DFT results

Formula  Space group  Case  Theory  Remark  Result
triclinic bismuth nickelate  -  -  r2SCAN+U  -  bulk modulus 126 GPa
CaNd5In3(10-10)  P-62m  -  the study of a molecule's splitting in DFT (r2SCAN, on a path from the gas that only a learned potential relaxed)  on the CaNdIn side of (10−10)  barrier to splitting gaseous H2 in r2SCAN 0 eV
RbScO2  R-3m  -  r2SCAN  -  formation energy -2.9 eV/atom
distrontium cuprate  Immm  -  r2SCAN  -  net magnetic moment 0.0 μB/atom
ordered CuGa0.5Al0.5Te2  I-4  Au in an interstitial position (Au(i))  the study of a defect in HSE06 (with r2SCAN+rVV10's lattice and size correction)  -  defect's donor level by HSE06, below the conduction-band bottom 0.54 eV; defect's acceptor level by HSE06, above the valence-band top 1.35 eV; defect's deepest level by HSE06, from the nearer band edge 0.54 eV
strontium zinc tungstate  P21/c  -  HSE06  -  calculated band gap 4.6 eV
ordered BiSbTe1.5Se1.5  R3m  -  r2SCAN+D4  -  formation energy -0.3 eV/atom
Mn3Ru13  Amm2  -  r2SCAN  -  volume 14 Å³/atom
Sc5AsSe4(105)  Immm  -  r2SCAN  -  surface energy 0.5 J/m2
L12-ordered CoPt3  -  -  r2SCAN  -  shear modulus 97 GPa; Young's modulus 257 GPa
SrRu2As2  I4/mmm  -  PBEsol  -  bulk modulus 81 GPa
Sr6La2Al5Ta3O24  R-3m  -  r2SCAN  -  net magnetic moment 0.0 μB/atom
YZr4N6  Cmcm  (130) surface  r2SCAN  -  work function 2.1 eV
Sc2GeO5  C2/c  -  r2SCAN  -  depth of the self-trapped hole's level 2.03 eV; hole self-trapping energy 0.751 eV
Na2P2S6  P21/m  -  r2SCAN  -  density 2.07 g/cm³; energy above competing phases -10 meV/atom; cohesive energy 3.35 eV/atom
Bi8Ge7TcTe20  P1  -  r2SCAN+rVV10  -  largest atomic moment 3.34 μB; magnetisation 0.00 T; lead of parallel spins over the best other order -12 meV per magnetic atom
YMg2Si2(10-11)  P-3m1  -  r2SCAN  -  work function 4.0 eV
Mg3Hg12RuS16(110)  I-43m  -  r2SCAN  -  surface energy 0.3 J/m2
Fe2Ge3  R-3c  -  r2SCAN  -  largest atomic moment 1.85 μB; magnetisation 0.00 T; size of the spin polarisation at Fermi level 0.00 %; lead of parallel spins over the best other order -92 meV per magnetic atom
BaAs2S4  Cc  -  HSEsol  -  calculated least direct gap 2.86 eV; calculated band gap with spin-orbit coupling 2.74 eV; density 3.73 g/cm³; energy above competing phases 49 meV/atom
Sn5Se7(101)  C2/m  -  r2SCAN  -  surface energy 0.1 J/m2
ZnBe2S3  Fdd2  neutral vacant S site (Va(S))  r2SCAN  -  change of the net moment by a vacancy 0.00 μB
InMoS2  P-6m2  (0001) surface  r2SCAN  -  surface energy 0.2 J/m2
Na6TlI8  Fm-3m  neutral vacant I site (Va(I))  r2SCAN+rVV10  -  change of the net moment by a vacancy 0.00 μB
Nb3GaSi(311)  Cmmm  -  r2SCAN  -  surface energy 2.3 J/m2
1T-chromium ditelluride  P-3m1  -  vdW-DF-cx  -  density 6.89 g/cm³; energy above competing phases -17 meV/atom; states at Fermi level 0.49 per eV per atom
Sr6CdHf(BO3)6  R-3  -  G₀W₀@r2SCAN  -  calculated band gap by G0W0 7.02 eV
SrNiIn4(001)  Pmma  -  r2SCAN  -  adsorption energy of whole NH3 in r2SCAN -0.77 eV
InSbTe3  R3m  -  HSE06  -  calculated least direct gap 0.87 eV; calculated band gap with spin-orbit coupling 0.15 eV
HfMo2Al4  I4/mmm  -  r2SCAN  -  root-mean-square Fermi velocity 3.98 10⁵ m/s; plasma frequency along a 3.18 eV; plasma frequency along b 3.18 eV; plasma frequency along c 3.50 eV
Cr3GeN(001)  P-421m  -  r2SCAN  -  surface energy 1.4 J/m2
Pt2ZnIn2(0001)  P-3m1  -  RPBE  -  adsorption energy of H by RPBE -0.14 eV; adsorption energy of CO by RPBE -0.541 eV; adsorption energy of H less that of CO by RPBE 0.40 eV